Computed values

Formula & Space group & Case & Theory & Remark & ⁹¹Zr hyperfine interaction tensor eigenvalue closest to zero [MHz] & ⁹¹Zr principal hyperfine coupling constant of intermediate magnitude [MHz] & A(⁹¹Zr) principal value (largest in magnitude) [MHz] \\
\hline
zircon-type ZrSiO4 & - & missing O atom neighboring H in an interstitial position, charge -2, spin 1/2, about C1 symmetry, nucleus: Zr with 1 H at 2.02 Å and 7 O at 2.11 to 2.33 Å, 3.15 Å from the atom with the most spin & DFT-HSE06 & hardly checked against measurements for such a metal; much of the isotropic part may be the PAW potential's error; the isotropic part is numerically unsure by about 3 MHz; the orbital term is left out, and may be large; the isotropic part lacks core polarization & 0.15 & -7.14 & -31.7 \\
ordered Hf0.5Zr0.5O2 & Pc & Mg-on-Hf substitution neighboring a missing O atom, polar orthorhombic phase, Hf and Zr in alternate (001) planes, charge +1, spin 1/2, on the O site with 2 Hf and 1 Zr at a mean 2.11 Å, about C1 symmetry, nucleus: Zr with 7 O at 2.10 to 2.22 Å, 2.15 Å from the atom with the most spin & DFT-HSE06 & this charge is never the stable one; the isotropic part is numerically unsure by about 3 MHz; the isotropic part lacks core polarization & 12.2 & 12.4 & 14.0 \\
monoclinic HfO2 & P21/c & S on O's site next to Zr on Hf's site, charge +1, spin 1/2, on the O site with 3 Hf at a mean 2.08 Å, about C1 symmetry, nucleus: Zr with 6 O at 2.04 to 2.23 Å and 1 S at 2.89 Å, part of the defect, 2.89 Å from the atom with the most spin & DFT-HSE06 & this charge is never the stable one; the isotropic part is numerically unsure by about 3 MHz; the isotropic part lacks core polarization & -0.95 & -1.22 & -10.0 \\
monoclinic ZrO2 & P21/c & Cr on Zr's site, charge -1, spin 3/2, about C1 symmetry, nucleus: Zr with 7 O at 2.05 to 2.31 Å, 3.3 Å from the atom with the most spin & DFT-HSE06 & hardly checked against measurements for such a metal; the isotropic part is numerically unsure by about 3 MHz; the isotropic part lacks core polarization & -2.10 & -2.49 & -3.28 \\
bixbyite In2O3 & - & Zr-on-In substitution neighboring a missing In atom, charge -1, spin 1/2, on the In site with 6 O at a mean 2.18 Å and the In site with 6 O at a mean 2.19 Å, about C1 symmetry, nucleus: Zr with 6 O at 1.97 to 2.26 Å, part of the defect, 5.37 Å from the atom with the most spin & DFT-HSE06 & this charge is never the stable one; the isotropic part is numerically unsure by about 3 MHz; the isotropic part lacks core polarization & -0.03 & 0.09 & 0.09 \\